First-principles data

1. CO2 adsorbed on Si(100)-(2×1), with one OH and one H on each dimer, and every OH on the same side of the row, coverage 0.85 per nm², intact: ωB97M-V//r2SCAN+rVV10 (remark: not checked against measurements; at best metastable, as a reacted form is lower in r2SCAN+rVV10) adsorption energy, defined as E(adsorbate/surface) − E(surface) − E(free adsorbate) -0.31 eV
2. dissociative electron ionisation of an isolated SiFCl molecule into SiCl⁺, atomic fluorine and 2 outgoing electrons: B2GP-PLYP-D3(BJ)//ωB97X-D3(BJ) (remark: not checked against measurements) thermodynamic threshold energy at 0 K 13.55 eV
3. gaseous CrO2Cl, name: chlorodioxochromium: ωB97M-V//ωB97X-D3(BJ) Cr 3d AO contribution to the ionized MO (vertical ionization) 66 %, O 2p AO contribution to the ionized MO (vertical ionization) 20 %, Cr 4s AO contribution to the ionized MO (vertical ionization) 7 %, weight of the vertical-ionisation hole orbital outside the span of the occupied free-atom shells 4 %, r_rms of the orbital vacated on vertical ionisation 1.2 Å
4. amorphous oxide with a metal composition of In:Ga:Zn = 2:1:2, In atom (neighbours O at 2.09, 2.18, 2.20, 2.20 and 2.22 Å; nearest metal Zn at 3.05 Å; 4.85 Å from the defect) at an O vacancy (charge +1; the missing O was bonded to 2 In and 2 Zn; nearest metals Zn at 1.8 Å, Zn at 1.9 Å, In at 2.2 Å, In at 2.6 Å and Ga at 3.3 Å): LAK on r2SCAN geometries (remark: not checked against measurements; a learned potential made the glass; it may ionize in a larger cell; the isotropic part lacks core polarization; this form is never the stable one in HSE06) Fermi contact term for ¹¹⁵In 67.1 MHz, smallest-magnitude principal value of the ¹¹⁵In hyperfine tensor 66.4 MHz, intermediate-magnitude principal value of the ¹¹⁵In hyperfine tensor 66.7 MHz, principal hyperfine parameter Aii of ¹¹⁵In (largest in magnitude) 68.2 MHz
5. single Ag atom adsorbed on Cu(100): PBEsol (remark: the same calculation in r2SCAN+rVV10 missed its lab check on barriers) adatom migration barrier for hopping in the most favourable direction 0.457 eV
6. Ta((CH3)3CN)N adsorbed on N-terminated ε-TaN(10-11): rev-vdW-DF2 adsorbate C–N bond length 1.47 Å
7. wurtzite GaN co-doped with Zn (12.5% of cation sites) and Sn (12.5% of cation sites), fully relaxed Ga36Zn6Sn6N48 supercell, one special quasi-random structure: r2SCAN+rVV10 effective coordination number of Ga 3.9, mean bond length around Ga 1.949 Å, effective coordination number of Sn 4.0, mean bond length around Sn 2.051 Å, effective coordination number of Zn 4.0, mean bond length around Zn 2.026 Å
8. gas-phase dissociative ionization e⁻ + Et2S → CH3CH2SCH2 + CH3⁺ + 2 e⁻, parent molecule: diethyl sulfide: r2SCAN-D4//ωB97X-D3(BJ) (remark: not checked against measurements) thermodynamic threshold energy at 0 K 13.23 eV
9. Si site occupied by Mg in a stack of amorphous SiO2 between two Ru(0001) contacts with an extra 1.1 O per nm², z = 2.8 Å from the electrode's outer plane, interface 1, 4 O coordination, 10.5×10¹³ cm⁻²: LAK (remark: one site in one model; not checked against measurements) formation energy at the electrode's Fermi level (against hcp Mg and Si) 0.61 eV
10. bare monoclinic ZrO2(-111), F atom (in C4F4; bonded to C, and to Zr of the surface) of reacted hexafluorobutadiene (split into C4F4 (on O and Zr) and 2 × F (on Zr)), coverage 0.75 per nm²: r2SCAN+rVV10 (remark: other products may be lower) fluorine–carbon bond length 1.48 Å, bond length between adsorbate F and surface Zr 2.40 Å, vertical position with respect to the top non-H surface atom prior to adsorption 1.1 Å
11. amorphous SiO2, one H2 molecule, at one cell's lowest site, centred 3.22 Å from the nearest atom of the undisturbed glass, closest contact H to O 2.97 Å: r2SCAN on r2SCAN+rVV10 geometries (remark: not checked against measurements; a learned potential made the glass) solution energy (relative to the free gas, negative if bound) -0.04 eV
12. ScF3(100) at its fivefold site, reaction Sc* + F* + CH3OH(g) → Sc(OCH3)* + HF(g) at a top Sc atom (originally bonded to 5 F), 1.62 nm² cell: rev-vdW-DF2//r2SCAN+rVV10 (remark: not checked against measurements) reaction energy of the ligand's uptake 0.34 eV
13. substrate-free HfO2 film with a thickness of 6 cation layers, cut parallel to the (001) plane of the polar Pca21 crystal, polar axis along c, uptake of 2 HF per face per 26 Å² cell, face polarity as cut: LDA on r2SCAN+rVV10 geometries (remark: not checked against measurements) E(parent bulk) − E(monoclinic P21/c bulk) 48.6 meV per cation
14. RuAl (Pm-3m, #221), under equibiaxial tensile strain in the (100) plane, relaxed along the normal: r2SCAN (remark: not checked against measurements; run without spin, though a magnetic state lies lower at the highest stress; approximate; only a few wavevectors were tested) critical true stress σc (phonon instability occurs first) 29.1 GPa, critical biaxial engineering strain εc for the first instability 11.3 %
15. Si–Si bond rupture on H₂O attack in aqueous medium (silicon represented by the cluster Si(OH)3–SiH3), extra explicit H2O: 2, medium: pure water, mechanism: associative: DLPNO-CCSD(T)/CBS//B3LYP-D4 plus ωB97M-V/SMD solvation (remark: this method missed its lab check; in ωB97M-V/SMD it lies below a neighboring minimum, so is no barrier from that side) G(TS1) − ΣG(isolated reactants) at 25 °C (Si–O bond formation and 2 H transfers) 107.9 kJ mol⁻¹, G_rel of the 2nd TS (H transfer, 25 °C, reference: reactants at infinite separation) 102.9 kJ mol⁻¹, Gibbs free energy change at 25 °C from the separated reactants to transition state 4 (H-transfer step) 100.7 kJ mol⁻¹
16. the gas-phase dissociation SiF3O → SiF3 + O: B2GP-PLYP-D3(BJ)//ωB97X-D3(BJ) (remark: not checked against measurements) bond strength (BDE, 0 K) 4.85 eV